Calculated properties

Within HSE06 on r²SCAN geometries, an O atom (bonded to 1 In, 1 Ga and 2 Zn; 3.52 Å from the defect) at an O vacancy (charge 0; the missing O was bonded to 2 In and 1 Zn; nearest metals Zn at 1.7 Å, In at 1.8 Å, In at 2.2 Å, Zn at 2.7 Å and Zn at 3.1 Å) in amorphous-phase InGaZnO₄ (remark: such values missed their lab check; a learned potential made the glass) is found to have a NQCC C_Q for ¹⁷O of -3.01 MHz.